Calculated properties

Crystal	System	Theory	Adsorbate charge state from Bader charge analysis (net charge, electron gain negative) [e]	Vacuum level shift ΔE_vac due to adsorption [eV]	Magnitude of the net Hirshfeld spin moment on the adsorbate [Bohr magnetons]
atomic H adsorbed on bare diamond(100), with symmetric dimers (2×1)	0.99 adsorbates per nm²	r²SCAN+rVV10	0.04	-0.28	0.01